r2SCAN+rVV10 predicts that a surface Si atom (bonded to 4 Ni and Si, and to Si of the adsorbate; 0.2 Å above the adsorbate-free surface's top heavy atom) beside intact adsorbed SiH2I2 on bare Pnma-NiSi(010) (shortest cell edge along b) (adsorbate coverage of 0.89 per nm²) (remark: the thin slab distorts; the surface is metastable, as it has a lower form; partly dissociated, with a bond stretched by over 18%; at best metastable, as a reacted form is lower) has a shortest Si–Ni bond length of 2.28 Å, a longest Si-Ni bond distance of 2.42 Å, an interatomic distance between bonded Si atoms of 2.49 Å and a bond length from surface Si to adsorbate Si of 2.38 Å.